* V$_3$Co$_{20}$B$_6$ (#225): r2SCAN meta-GGA net magnetic moment μ 0.74 μ_B/atom
* ZrGeSb (#129): r2SCAN meta-GGA net magnetic moment μ 0.00 μ_B/atom
* Ag$_2$CdSnSe$_2$S$_2$ (#5): r2SCAN+rVV10 net magnetic moment μ 0.00 μ_B/atom
* GaSnO$_2$ (#166): r2SCAN meta-GGA formation enthalpy -1.52 eV per atom
* ordered InAs$_{0.2}$P$_{0.8}$ (#82): r2SCAN+rVV10 shear modulus 33 GPa, Young's modulus E 85 GPa
* CuAlTeS (#24): r2SCAN+rVV10 interband spacing to the next-higher band at the electron band edge 1.52 eV, minimum splitting between the top two valence bands near the VBM 0.07 eV, smallest principal effective mass of holes 0.58 m_e, effective hole mass m$_h$* along the direction of largest mass 1.71 m_e, energy separation between the VBM and the opposite-spin valence band edge 0.00 eV, splitting between the top two valence bands at the VBM 0.16 eV
* PbSnTe$_2$ (#166), F$_{i}$: a hydrogen-like model (on r2SCAN+rVV10's band mass) (remark: a hydrogen-like estimate) energy of the defect's acceptor level (E$_{VBM}$ = 0) 0.00 eV, depth of the defect's deepest level from the nearer band edge 0.00 eV
* Cu$_2$BeGeS$_4$ (#82): r2SCANh formation enthalpy -0.66 eV per atom
* AgTaO3 (R-3c), interstitial He: r2SCAN meta-GGA ΔM$_{tot}$ of the cell on adding one He atom 0.00 μB
* Sc$_2$Ni$_3$Ru (#194), (10$\bar{1}$2) facet: r2SCAN meta-GGA work function 3.58 eV
* Mg3CdSe4 (P-43m): r2SCAN+rVV10 elongation of the Wulff shape 1, Wulff shape flatness 1, mean specific surface energy of the Wulff polyhedron 0.60 J/m², E$_f$ of a 5 nm nanoparticle -1.136 eV per atom, particle sphericity from the Wulff construction 0.908
* Mn$_5$Fe$_5$Si$_6$ (#38): r2SCAN meta-GGA largest atom-resolved magnetic moment 3.23 μB, magnetization 1.48 T, absolute DOS spin polarization at E$_F$ 45 %, ferromagnetic stabilization energy relative to the lowest competing magnetic order 20 meV per magnetic atom